Computed values

Calculations on polar orthorhombic (Pca21) HfO₂ with V on 3.12% of the cation sites and N on 1.56% of the anion sites (fully relaxed, single Hf₃₁VO₆₃N SQS) with DFT-LDA yield a mean static dielectric constant at fixed strain of 22.2, a clamped static relative permittivity along a (long axis) of 19.7, a low-frequency dielectric constant along [010], clamped cell of 24.4 and a static dielectric constant parallel to the polarization axis c at constant strain of 22.4.

Calculations on the polar Pca2₁ phase of ZrO₂ with 3.12 cat.% Be and compensating vacancies on 1.56% of O sites ((111) film, 0% biaxial strain, one Zr₃₁BeO₆₃ SQS) with r2SCAN+rVV10 (remark: not checked against measurements) yield a mean static dielectric constant at fixed strain of 25.4, a through-thickness static dielectric constant at fixed strain of 27.2, an orientationally averaged ε∞ of 4.97, a clamped static relative permittivity along a (long axis) of 21.2, a low-frequency dielectric constant along [010], clamped cell of 26.7 and a static dielectric constant parallel to the polarization axis c at constant strain of 28.4.

With DFT-LDA, we obtain for monoclinic (P21/c) Hf0.5Zr0.5O2 with Sr on 3.12% of the cation sites and compensating vacancies on 1.56% of the O sites (clamped to the polar phase's (001) plane at 0% biaxial strain, in its own lowest orientation, one quasi-random Zr16Hf15SrO63 cell) (remark: not checked against measurements) a mean static dielectric constant at fixed strain of 18.5, an out-of-plane static permittivity at fixed strain, long axis along the film normal and twofold axis in plane of 15.5, an orientationally averaged ε∞ of 5.11, a smallest principal component of the clamped static dielectric tensor of 15.2, an ε2^S (static, ε1^S ≤ ε2^S ≤ ε3^S, principal values) of 19.7 and a highest principal component of the static clamped-strain permittivity of 20.5.

Calculations on monoclinic HfO₂, space group P21/c, with La on 6.25% and Mo on 3.12% of cation sites (fully relaxed, single Hf₂₉La₂MoO₆₄ SQS) with r2SCAN+rVV10 yield a mean static dielectric constant at fixed strain of 19.0, a smallest principal component of the clamped static dielectric tensor of 15.2, an ε2^S (static, ε1^S ≤ ε2^S ≤ ε3^S, principal values) of 19.9 and a highest principal component of the static clamped-strain permittivity of 22.0.

Calculations on polar orthorhombic (Pca21) Hf0.5Zr0.5O2 with Ce on 6.25% of the cation sites ((001) film at +2% biaxial strain, one quasi-random Hf15Zr15Ce2O64 cell) with r²SCAN (remark: not checked against measurements) yield a mean static dielectric constant at fixed strain of 27.8, a through-thickness static dielectric constant at fixed strain of 28.8, an orientationally averaged ε∞ of 5.00, a clamped static relative permittivity along a (long axis) of 22.5, a low-frequency dielectric constant along [010], clamped cell of 32.1 and a static dielectric constant parallel to the polarization axis c at constant strain of 28.8.

With r2SCAN+rVV10, we obtain for polar orthorhombic (Pca21) ZrO2 with Y on 9.38% of the cation sites and V on 9.38% of the cation sites (stress-free, one quasi-random Zr26Y3V3O64 cell) (remark: the polar phase is strongly distorted) a mean static dielectric constant at fixed strain of 38.8, a clamped static relative permittivity along a (long axis) of 30.4, a low-frequency dielectric constant along [010], clamped cell of 34.8 and a static dielectric constant parallel to the polarization axis c at constant strain of 51.4.

Calculations on polar o-Hf₀.₅Zr₀.₅O₂ co-doped on the cation sublattice with Al (12.5%) and W (6.25%) (fully relaxed, single Hf₁₃Zr₁₃Al₄W₂O₆₄ SQS) with GGA-PBEsol yield a mean static dielectric constant at fixed strain of 27.8, a clamped static relative permittivity along a (long axis) of 21.1, a low-frequency dielectric constant along [010], clamped cell of 31.3 and a static dielectric constant parallel to the polarization axis c at constant strain of 31.1.

With GGA-PBEsol, we obtain for tetragonal P42/nmc Hf₀.₅Zr₀.₅O₂ with Si substituting 9.38% of the cations (fully relaxed, single Zr₁₅Hf₁₄Si₃O₆₄ SQS) (remark: the same calculation in r2SCAN+rVV10 missed its lab check; the tetragonal cell is distorted, and is tetragonal only on average; the cell is held, and may deform if free) a mean static dielectric constant at fixed strain of 50.6, a smallest principal component of the clamped static dielectric tensor of 19.7, an ε2^S (static, ε1^S ≤ ε2^S ≤ ε3^S, principal values) of 43.5 and a highest principal component of the static clamped-strain permittivity of 88.7.

Calculations on Sr₂TiO₄ in the Ruddlesden-Popper structure with 1 substitutional Hf on the Ti sublattice per 4-formula-unit cell (stress-free, space group P4/m, the ideal Ruddlesden-Popper cell's axes a ≤ b, single domain at 0 K and fixed strain) with DFT-LDA (remark: the same calculation in r2SCAN+rVV10 missed its lab check) yield an orientationally averaged static dielectric constant of 58.5, a static dielectric constant ε0 in the a direction of 78.7, a b-axis static k value of 78.7 and a c-axis static dielectric constant of 18.0.

Calculations on monoclinic (P21/c) HfO2 with Al on 6.25% of the cation sites and compensating vacancies on 1.56% of the O sites, with the dopants filling adjacent cation planes in turn, normal to the polar phase's c axis (stress-free, Hf30Al2O63 cell) with GGA-PBEsol yield a mean static dielectric constant at fixed strain of 18.6, a smallest principal component of the clamped static dielectric tensor of 15.7, an ε2^S (static, ε1^S ≤ ε2^S ≤ ε3^S, principal values) of 19.2 and a highest principal component of the static clamped-strain permittivity of 20.8.

With r2SCAN+rVV10 with PBEsol's Born charges and ε∞, we obtain for perovskite SrTiO₃ with 5 Sr replaced by Ba in a supercell of 8 formula units (one quasi-random cell, stress-free, space group Cm, pseudocubic axes a ≤ b ≤ c, single domain at 0 K and fixed strain) (remark: this method missed its lab check; functionals disagree over twofold along one direction; the cell is polar, so this may be a frozen ferroelectric's response; omits the quantum motion that keeps real SrTiO3 non-polar) an orientationally averaged static dielectric constant of 84.2, a static dielectric constant ε0 in the a direction of 82.9, a b-axis static k value of 84.8 and a c-axis static dielectric constant of 84.8.

With r2SCAN+rVV10, we obtain for tetragonal (P42/nmc) HfO2 with Sc on 12.5% of the cation sites and compensating vacancies on 3.12% of the O sites (clamped to the polar phase's (001) plane at +2% biaxial strain, in its own lowest orientation, one quasi-random Hf28Sc4O62 cell) (remark: this method missed its lab check; the tetragonal cell is distorted, and is tetragonal only on average) a mean static dielectric constant at fixed strain of 27.3, a static κ normal to the film at fixed strain, in-plane fourfold axis of 30.5, a smallest principal component of the clamped static dielectric tensor of 17.7, an ε2^S (static, ε1^S ≤ ε2^S ≤ ε3^S, principal values) of 24.8 and a highest principal component of the static clamped-strain permittivity of 39.2.

With r2SCAN+rVV10 with PBEsol's Born charges and ε∞, we obtain for perovskite-phase SrZrO₃ ((111) film at 0% biaxial strain, space group Pnma, pseudocubic axes a ≤ b ≤ c, single domain at 0 K and fixed strain) (remark: not checked against measurements) an orientationally averaged static dielectric constant of 34.5, a total (electronic + ionic) out-of-plane dielectric constant of 35.6, a static dielectric constant ε0 in the a direction of 35.8, a b-axis static k value of 33.8 and a c-axis static dielectric constant of 33.8.

Calculations on monoclinic P21/c ZrO₂ with 12.5% of the cation sites substituted by V and 3.12% left vacant for charge compensation (fully relaxed, single Zr₂₇V₄O₆₄ SQS) with DFT-LDA yield a mean static dielectric constant at fixed strain of 21.3, a smallest principal component of the clamped static dielectric tensor of 17.6, an ε2^S (static, ε1^S ≤ ε2^S ≤ ε3^S, principal values) of 22.5 and a highest principal component of the static clamped-strain permittivity of 23.7.

With r²SCAN, we obtain for monoclinic HfO₂, space group P21/c, with Ba on 6.25% and Mo on 6.25% of cation sites (fully relaxed, single Hf₂₈Ba₂Mo₂O₆₄ SQS) a mean static dielectric constant at fixed strain of 23.2, a smallest principal component of the clamped static dielectric tensor of 18.1, an ε2^S (static, ε1^S ≤ ε2^S ≤ ε3^S, principal values) of 23.9 and a highest principal component of the static clamped-strain permittivity of 27.6.

With GGA-PBEsol, we obtain for the P21/c monoclinic phase of Hf₀.₅Zr₀.₅O₂ with Ca dopants at 6.25% of cation sites and charge-neutralizing O vacancies at 3.12% of sites (fully relaxed, single Hf₁₅Zr₁₅Ca₂O₆₂ SQS) a mean static dielectric constant at fixed strain of 19.0, a smallest principal component of the clamped static dielectric tensor of 15.9, an ε2^S (static, ε1^S ≤ ε2^S ≤ ε3^S, principal values) of 20.0 and a highest principal component of the static clamped-strain permittivity of 21.0.

With HSE, we obtain for polar orthorhombic (Pca21) ZrO₂ with Al on 12.5% of the cation sites and F on 6.25% of the anion sites (fully relaxed, single Zr₂₈Al₄O₆₀F₄ SQS) (remark: the polar phase is strongly distorted; a more distorted form of the stress-free polar phase is lower; the cell is held, and may deform if free; linear only in small fields) a mean static dielectric constant at fixed strain of 28.9, a clamped static relative permittivity along a (long axis) of 18.8, a low-frequency dielectric constant along [010], clamped cell of 29.4 and a static dielectric constant parallel to the polarization axis c at constant strain of 38.5.

Calculations on polar o-HfO₂ co-doped on the cation sublattice with Si (6.25%) and Ce (6.25%) (fully relaxed, single Hf₂₈Si₂Ce₂O₆₄ SQS) with r2SCAN+rVV10 yield a mean static dielectric constant at fixed strain of 24.3, a clamped static relative permittivity along a (long axis) of 19.3, a low-frequency dielectric constant along [010], clamped cell of 25.4 and a static dielectric constant parallel to the polarization axis c at constant strain of 28.3.

Calculations on ZrO₂ in the polar orthorhombic Pca2₁ phase with Sr on 6.25% of the cation sublattice, layered by filling adjacent cation planes ⊥ b in turn, and charge-compensating vacancies on 3.12% of O sites (no applied stress or strain, modeled with a Zr₃₀Sr₂O₆₂ cell) with GGA-PBEsol yield a mean static dielectric constant at fixed strain of 26.5, a clamped static relative permittivity along a (long axis) of 23.9, a low-frequency dielectric constant along [010], clamped cell of 27.2 and a static dielectric constant parallel to the polarization axis c at constant strain of 28.5.

With DFT-LDA, we obtain for tetragonal (P42/nmc) Hf0.5Zr0.5O2 with Te on 12.5% of the cation sites (stress-free, one quasi-random Hf14Zr14Te4O64 cell) (remark: the same calculation in r2SCAN+rVV10 missed its lab check; the tetragonal cell is distorted, and is tetragonal only on average; the cell is held, and may deform if free; functionals disagree widely) a mean static dielectric constant at fixed strain of 38.9, a smallest principal component of the clamped static dielectric tensor of 29.1, an ε2^S (static, ε1^S ≤ ε2^S ≤ ε3^S, principal values) of 40.8 and a highest principal component of the static clamped-strain permittivity of 46.9.

With r2SCAN+rVV10, we obtain for monoclinic (P21/c) ZrO2 with Al on 12.5% of the cation sites and Mo on 6.25% of the cation sites (stress-free, one quasi-random Zr26Al4Mo2O64 cell) (remark: the monoclinic phase is strongly distorted) a mean static dielectric constant at fixed strain of 21.6, a smallest principal component of the clamped static dielectric tensor of 16.2, an ε2^S (static, ε1^S ≤ ε2^S ≤ ε3^S, principal values) of 21.9 and a highest principal component of the static clamped-strain permittivity of 26.6.

Calculations on tetragonal (P42/nmc) Hf0.5Zr0.5O2 with Mn on 3.12% of the cation sites and compensating vacancies on 1.56% of the O sites (stress-free, one quasi-random Zr16Hf15MnO63 cell) with HSE (remark: the same calculation in r2SCAN+rVV10 missed its lab check) yield a mean static dielectric constant at fixed strain of 63.6, a smallest principal component of the clamped static dielectric tensor of 19.3, an ε2^S (static, ε1^S ≤ ε2^S ≤ ε3^S, principal values) of 78.4 and a highest principal component of the static clamped-strain permittivity of 93.2.

With DFT-LDA, we obtain for tetragonal (P42/nmc) Hf0.5Zr0.5O2 with Ge on 6.25% of the cation sites (clamped to the polar phase's (111) plane at -1% biaxial strain, in its own lowest orientation, one quasi-random Hf15Zr15Ge2O64 cell) (remark: the same calculation in r2SCAN+rVV10 missed its lab check; the tetragonal cell is distorted, and is tetragonal only on average) a mean static dielectric constant at fixed strain of 34.6, a static relative permittivity perpendicular to the film plane, strain held fixed, 4-fold axis inclined about 55° to the normal of 37.1, a smallest principal component of the clamped static dielectric tensor of 19.4, an ε2^S (static, ε1^S ≤ ε2^S ≤ ε3^S, principal values) of 38.3 and a highest principal component of the static clamped-strain permittivity of 46.0.

With r²SCAN, we obtain for tetragonal P42/nmc ZrO₂ with Ce substituting 12.5% of the cations (coherent with the (111) plane of the polar phase at 0% biaxial strain, in its own most stable orientation, one SQS supercell (Zr₂₈Ce₄O₆₄)) (remark: the same calculation in r2SCAN+rVV10 missed its lab check) a mean static dielectric constant at fixed strain of 54.9, a static relative permittivity perpendicular to the film plane, strain held fixed, 4-fold axis inclined about 55° to the normal of 54.8, a smallest principal component of the clamped static dielectric tensor of 20.4, an ε2^S (static, ε1^S ≤ ε2^S ≤ ε3^S, principal values) of 71.1 and a highest principal component of the static clamped-strain permittivity of 73.2.

Calculations on tetragonal (P42/nmc) HfO2 with Zr on 25% of the cation sites, with the dopants filling adjacent cation planes in turn, normal to the polar phase's c axis (stress-free, Hf24Zr8O64 cell) with r²SCAN (remark: the same calculation in r2SCAN+rVV10 missed its lab check; functionals disagree widely) yield a mean static dielectric constant at fixed strain of 95.4, a smallest principal component of the clamped static dielectric tensor of 17.2, an ε2^S (static, ε1^S ≤ ε2^S ≤ ε3^S, principal values) of 129.7 and a highest principal component of the static clamped-strain permittivity of 139.2.

With HSE, we obtain for polar orthorhombic (Pca21) ZrO₂ with V on 12.5% of the cation sites and N on 6.25% of the anion sites (fully relaxed, single Zr₂₈V₄O₆₀N₄ SQS) (remark: the polar phase is strongly distorted; a more distorted form of the stress-free polar phase is lower) a mean static dielectric constant at fixed strain of 28.4, a clamped static relative permittivity along a (long axis) of 21.3, a low-frequency dielectric constant along [010], clamped cell of 31.1 and a static dielectric constant parallel to the polarization axis c at constant strain of 32.8.

With r²SCAN, we obtain for baddeleyite-type (P21/c) Hf₀.₅Zr₀.₅O₂ with 3.12% of O sites left empty and no charge compensation of the vacancies (coherent with the (001) plane of the polar phase at +2% biaxial strain, in its own most stable orientation, one SQS supercell (Hf₁₆Zr₁₆O₆₂)) (remark: not checked against measurements) a mean static dielectric constant at fixed strain of 19.1, an εzz(0) at fixed strain, z along the film normal, long and twofold axes perpendicular to z of 21.8, an orientationally averaged ε∞ of 5.08, a smallest principal component of the clamped static dielectric tensor of 16.0, an ε2^S (static, ε1^S ≤ ε2^S ≤ ε3^S, principal values) of 19.3 and a highest principal component of the static clamped-strain permittivity of 21.8.

Calculations on polar orthorhombic (Pca21) ZrO2 with Gd on 6.25% of the cation sites, Ge on 3.12% of the cation sites and compensating vacancies on 1.56% of the O sites (stress-free, one quasi-random Zr29Gd2GeO63 cell) with GGA-PBEsol yield a mean static dielectric constant at fixed strain of 28.8, a clamped static relative permittivity along a (long axis) of 23.1, a low-frequency dielectric constant along [010], clamped cell of 29.9 and a static dielectric constant parallel to the polarization axis c at constant strain of 33.5.

Calculations on tetragonal ZrO₂ in P42/nmc with Y at 3.12% and Ga at 3.12% of the cation sites and O vacancies at 1.56% of the O sites for charge neutrality (fully relaxed, single Zr₃₀YGaO₆₃ SQS) with GGA-PBEsol (remark: the same calculation in r2SCAN+rVV10 missed its lab check) yield a mean static dielectric constant at fixed strain of 43.1, a smallest principal component of the clamped static dielectric tensor of 21.3, an ε2^S (static, ε1^S ≤ ε2^S ≤ ε3^S, principal values) of 52.3 and a highest principal component of the static clamped-strain permittivity of 55.7.

Calculations on a (110) superlattice of perovskite SrTiO3 and SrHfO3 (1 and 1 cation planes in turn, stress-free, space group P21, pseudocubic axes a ≤ b, single domain at 0 K and fixed strain) with GGA-PBEsol (remark: the same calculation in r2SCAN+rVV10 missed its lab check; the cell is polar, so this may be a frozen ferroelectric's response; omits the quantum motion that keeps real SrTiO3 non-polar) yield an orientationally averaged static dielectric constant of 41.5, a static dielectric constant along the stacking direction of 55.9, a static dielectric constant ε0 in the a direction of 50.3, a b-axis static k value of 47.8 and a c-axis static dielectric constant of 26.3.

With r2SCAN+rVV10 with PBEsol's Born charges and ε∞, we obtain for Gd/Ta co-substituted anatase TiO₂ with 1 Gd and 1 Ta on the Ti sublattice per 8 f.u. (lowest-energy config. found, stress = 0, SG P1, ideal anatase axes, a ≤ b, single domain, const. strain, T = 0 K) (remark: this method missed its lab check; a very soft mode makes the permittivity uncertain along one axis; the cell is polar, so this may be a frozen ferroelectric's response) an orientationally averaged static dielectric constant of 43.7, a static dielectric constant ε0 in the a direction of 50.9, a b-axis static k value of 56.8 and a c-axis static dielectric constant of 23.5.

Calculations on tetragonal P42/nmc Hf₀.₅Zr₀.₅O₂ with Si substituting 12.5% of the cations (fully relaxed, single Hf₁₄Zr₁₄Si₄O₆₄ SQS) with r²SCAN (remark: the same calculation in r2SCAN+rVV10 missed its lab check; the tetragonal cell is distorted, and is tetragonal only on average; the cell is held, and may deform if free) yield a mean static dielectric constant at fixed strain of 32.3, a smallest principal component of the clamped static dielectric tensor of 20.3, an ε2^S (static, ε1^S ≤ ε2^S ≤ ε3^S, principal values) of 35.2 and a highest principal component of the static clamped-strain permittivity of 41.4.